Compound; Symmetry; Case; Method; Remark; Result
monoclinic HfO2; P21/c; Ca on Hf's site next to Si on Hf's site, charge -1, spin 1/2, about C1 symmetry, nucleus: Hf with 7 O at 2.02 to 2.33 Å, 3.54 Å from the atom with the most spin; PBEsol on HSE06 geometries; this charge is never the stable one; net spin on the atom (in its Voronoi cell) 0.001 electrons
fluorinated m-ZrO2(001) with 7.5 bridging F/nm²; -; "C atom (in C3H9Si; bonded to 3 H and Si; C-Si 1.86 Å; one of 2 alike) of reacted SiMe3Cl (split into C3H9Si (on O) and Cl (on Zr)), 0.93 nm⁻² coverage"; r²SCAN ΔSCF on r²SCAN+rVV10 geometries; "its lab check passed, but had no case like this; other products may be lower"; core-level C 1s binding energy (from the vacuum level of the adsorbate-free surface, calibrated to one measured line) 289.17 eV
Al(CH3)ClF adsorbate on the Al/Ru-terminated RuAl(110) facet; -; -; optB88-vdW//rev-vdW-DF2; the same calculation in rev-vdW-DF2 missed its lab check; "adsorption energy (negative if bound) -1.96 eV; formation energy (against Al(s), CH4(g), HCl(g), HF(g) and H2(g)) -4.02 eV"
bare β-Si3N4(0001); -; "reaction WF5* → WF4* + F* (further dissociation; following WF6 → WF5* + F*; the grafted W is bonded to three N of the surface), 1.50 nm² cell"; HSE06-D3(BJ)//r²SCAN+rVV10; "not checked against measurements; the starting surface has a lower form"; "reaction energy -2.08 eV; reaction energy (to the product, at the best site found) -2.23 eV"
rock-salt MgO with 2 Al for Mg and 2 N for O in 16 formula units; -; lowest arrangement found, stress-free, space group Fmmm, pseudocubic axes a ≤ b ≤ c; PBEsol on r²SCAN+rVV10 geometries; not checked against measurements; "mean Born effective charge of N along a -2.41 e; mean Born effective charge of N along b -2.41 e; mean Born effective charge of N along c -2.01 e; mean Born effective charge of O along a -2.03 e; mean Born effective charge of O along b -2.03 e; mean Born effective charge of O along c -2.08 e"
reactant complex (RC) of the gas-phase OAT reaction IrCl(CO)2 + N2O → IrOCl(CO)2 + N2; -; S = 0; ωB97M-V//ωB97X-D3(BJ); "not checked against measurements; strong spin-orbit coupling is left out"; enthalpy at 298 K relative to the separated reactants -55.4 kJ/mol
amorphous InGaZnO4 of low density (5.53 g/cm³); -; "In atom (neighbours O at 2.07, 2.07, 2.08 and 2.10 Å; nearest metal Zn at 3.09 Å; 2.3 Å from the defect) at an O vacancy with one H 3.2 Å away (charge 0; as H on metal; the missing O was bonded to 3 In and 1 Ga; the metals nearest to the vacant site are In at 1.9 Å, Zn at 2.1 Å, In at 2.3 Å, Ga at 3.0 Å and Ga at 3.5 Å)"; LAK on r²SCAN geometries; "not checked against measurements; a learned potential made the glass; the isotropic part lacks core polarization; this form is never the stable one in HSE06"; "isotropic ¹¹⁵In hyperfine coupling 400 MHz; principal ¹¹⁵In hyperfine value (smallest in size) 390 MHz; principal ¹¹⁵In hyperfine value (middle in size) 393 MHz; principal ¹¹⁵In hyperfine value (largest in size) 417 MHz"
4H-SiC; -; (C_Si–C_Si) defect complex, ground-state structure at each charge state q; DD-r²SCAN; not checked against measurements; "relaxation volume (charge +1, Fermi level at the valence band top) -15.3 Å³; relaxation volume (charge +1, Fermi level at the conduction band bottom) -14.8 Å³; slope of the formation energy with tensile biaxial strain in the (001) plane (charge +1, Fermi level at the valence band top) 319 meV/%; slope of the formation energy with tensile strain under uniaxial stress along [100] (charge +1, Fermi level at the valence band top, minimum over orientations) 61 meV/%; slope of the formation energy with tensile strain under uniaxial stress along [100] (charge +1, Fermi level at the valence band top, maximum over orientations) 211 meV/%"
amorphous In-Ga-Zn-O (In:Ga:Zn = 2:1:2); -; "O atom (neighbours Zn at 1.88 Å (which has 4 O), Zn at 1.88 Å (4 O), In at 2.03 Å (5 O); 2.48 Å from the defect) at interstitial H (charge -1; as H on metal; nearest metals In at 1.8 Å, In at 2.0 Å, Zn at 2.4 Å, Zn at 2.7 Å and In at 3.2 Å)"; LAK on r²SCAN geometries; "such values missed their lab check; a learned potential made the glass; usually not the lowest form at this charge"; "quadrupole coupling C_Q of ¹⁷O 4.19 MHz; field-gradient asymmetry η 0.68"
bare Mo(110); -; "band of the antisymmetric C-H stretch of CH3 bonded to three Mo (the higher in wavenumber of 2 such; one mode per cell) at the reacting site after the step AlMe3 → AlMe2* + Me*, 1.1 nm² cell"; r²SCAN+rVV10; "not checked against measurements; the product may have lower forms"; infrared intensity (per cell, field normal to the surface) 0.3 km/mol
the aqueous cleavage of the Si-Br bond of Si(SiH3)3-Br (a cluster model of silicon after a halogen's etch) by water (helped by HF); -; 3 further explicit waters, etchant at 1 mol/L, associative path; DLPNO-CCSD(T)/CBS//B3LYP-D4 plus ωB97M-V/SMD solvation; "this method missed its lab check; another of the molecules may react from a side branch more easily; rough, as its top isn't a saddle"; "Gibbs energy barrier at 25 °C (largest rise from the reactants or any minimum reached first) 46.1 kJ/mol; log10 of the Eyring rate per bond in s⁻¹ (25 °C, 1 mol/L of etchant) 4.7"
amorphous In-Ga-Zn oxide (In:Ga:Zn = 1:2:1); -; "In atom (bonded to 5 O; 3.88 Å from the defect) at an O vacancy (charge 0; the missing O was bonded to 2 Ga and 1 Zn; nearest metals Zn at 1.6 Å, Ga at 1.7 Å, Ga at 2.3 Å, Ga at 2.8 Å and Zn at 3.7 Å)"; DFT-r2SCAN; "such values missed their lab check, which had only other elements; a learned potential made the glass"; "quadrupole coupling C_Q of ¹¹⁵In 154 MHz; field-gradient asymmetry η 0.38"
surface-fluorinated monoclinic ZrO2(-111) (F coverage: 18.0 atoms/nm²); -; "reaction Zr* + 4 F* + 3 SiH4(g) → Zr vacancy + ZrH3F(g) + 3 SiH3F(g) at a top Zr atom (originally bonded to 6 F; already out on the surface, 6.4 Å from its lattice site), with surface reconstruction, 1.33 nm² surface cell"; r²SCAN+rVV10; "this method missed its lab check on which materials etch; the surface has many rebuilt forms, and lower ones may exist; the surface is metastable, as it has a lower form"; overall reaction energy per atom removed 6.16 eV
gas-phase protolysis MoCp2Cl2 + HI → MoCpCl2I + CpH; -; -; PW6B95-D3(BJ)//ωB97X-D3(BJ); the same calculation in ωB97M-V missed its lab check on activation energies; transition-state enthalpy at 298 K (relative to the separated reactants, triplet path, step 1 of 2) 129.9 kJ/mol
protolytic cleavage of a ligand from ZrF4 by HN(CH3)2 yielding Zr(N(CH3)2)F3 and HF in the gas phase; -; -; r²SCAN-D4//ωB97X-D3(BJ); the same calculation in ωB97M-V missed its lab check on transition metals' reaction enthalpies; reaction enthalpy at 298 K 103.1 kJ/mol
HfN; Fm-3m; vacancy-mediated migration of tin, substituting for Hf, as a complex with a vacant Hf site; DFT-r2SCAN; -; "Bader charge of Sn (at the transition state) 0.76 e; magnetic moment of Sn (at the transition state) 0 μB; relaxation volume (at the transition state) 13.1 Å³; shortest Sn-N distance (at the transition state) 2.18 Å; shortest Sn-Hf distance (at the transition state) 2.63 Å"